PBE0-D3(BJ) predicts that gaseous Rh(CO)3 has a total dipole moment of 0.52 D, a highest occupied molecular orbital (HOMO) energy of -6.13 eV, a calculated E_gap (HOMO-LUMO) of 2.84 eV, a ZPE of 60.7 kJ/mol, a standard molar entropy at 298 K of 379 J/(mol K) and a harmonic frequency of the strongest IR band of 2106 1/cm.
ωB97M-V without VV10//ωB97X-D3(BJ) gives gaseous GaEt2 (name: diethylgallium) a permanent electric dipole moment of 0.59 D.
rev-vdW-DF2 gives gaseous Zn(C4H7O2)2 (C4H7O2 has SMILES CC(C)C(=O)[O-]) (from the crystal with space group P21, 4 formula units per primitive cell) a dipole moment magnitude of 0.29 D.
ωB97X-D3(BJ) gives gaseous Rh(HCOO)(PF3)2 a magnitude of the dipole moment of 0.22 D.
ωB97X-D3(BJ) predicts that gaseous MoCp2Cl2 has a magnitude of the dipole moment of 7.45 D.
scalar-relativistic r2SCAN predicts that an isolated pair of neutral Cl and Sb atoms (lowest electronic state found, positive if the Sb end is positive) has a dipole moment at a separation of 1.2 Å of -2.46 D, a dipole moment at a separation of 1.3 Å of -2.63 D, a dipole moment at a separation of 1.4 Å of -2.57 D, a dipole moment at a separation of 1.5 Å of -2.34 D, a dipole moment at a separation of 1.6 Å of -1.98 D and a dipole moment at a separation of 1.8 Å of -1.06 D.
ωB97X-D3(BJ) gives gaseous Ru(C2H4)Cp(CO)2 a magnitude of the dipole moment of 2.75 D.
scalar-relativistic r2SCAN gives a neutral Zn atom interacting with a neutral Sr atom in vacuum (lowest-lying state found, taken as positive with the positive pole at Sr) a dipole moment at a separation of 1.2 Å of 6.97 D, a dipole moment at a separation of 1.3 Å of 7.15 D, a dipole moment at a separation of 1.4 Å of 7.29 D, a dipole moment at a separation of 1.5 Å of 7.42 D, a dipole moment at a separation of 1.6 Å of 7.56 D and a dipole moment at a separation of 1.8 Å of 7.89 D.
scalar-relativistic r2SCAN gives an isolated pair of neutral As and Sb atoms (lowest electronic state found, positive if the Sb end is positive) a dipole moment at a separation of 0.3 Å of -1.13 D, a dipole moment at a separation of 0.35 Å of -2.03 D, a dipole moment at a separation of 0.4 Å of -0.85 D, a dipole moment at a separation of 0.45 Å of -1.03 D, a dipole moment at a separation of 0.5 Å of -3.11 D and a dipole moment at a separation of 0.6 Å of -1.71 D.
scalar-relativistic r2SCAN predicts that a neutral Fe atom interacting with a neutral Sb atom in vacuum (lowest-lying state found, taken as positive with the positive pole at Sb) has a dipole moment at a separation of 1.3 Å of -0.77 D, a dipole moment at a separation of 1.4 Å of 0.08 D, a dipole moment at a separation of 1.5 Å of -0.52 D, a dipole moment at a separation of 1.6 Å of -0.93 D, a dipole moment at a separation of 1.8 Å of -1.77 D and a dipole moment at a separation of 2 Å of -2.70 D.
ωB97M-V without VV10//ωB97X-D3(BJ) gives gaseous Al(CH2Ph)Cl2 (name: (benzyl)dichloroaluminium) a permanent electric dipole moment of 2.01 D.
scalar-relativistic r2SCAN gives an isolated pair of neutral Sc and In atoms (lowest electronic state found, positive if the In end is positive) a dipole moment at a separation of 2.2 Å of -2.99 D, a dipole moment at a separation of 2.4 Å of -1.18 D and a dipole moment at a separation of 2.6 Å of -1.16 D.
rev-vdW-DF2 predicts that gaseous Hf(C7H7)(C5H5) (C7H7 has SMILES C1=CC=C[CH-]C=C1) (from the crystal with space group Pnma, 4 formula units per primitive cell, hypothetical packing copied from the Zr analogue) has a dipole moment magnitude of 2.07 D and an average hafnium–carbon bond length of 2.374 Å.
ωB97M-V without VV10//ωB97X-D3(BJ) predicts that gaseous SiCpCl (name: chloro(cyclopentadienyl)silicon) has a permanent electric dipole moment of 2.29 D.
ωB97M-V without VV10//ωB97X-D3(BJ) gives gaseous PF5 (name: phosphorus pentafluoride) a permanent electric dipole moment of 0.00 D and a rotationally averaged electronic polarisability in the static limit of 3.94 Å3.
ωB97M-V without VV10//ωB97X-D3(BJ) predicts that gaseous SiClI2 (name: chlorodiiodosilyl radical) has a permanent electric dipole moment of 0.48 D.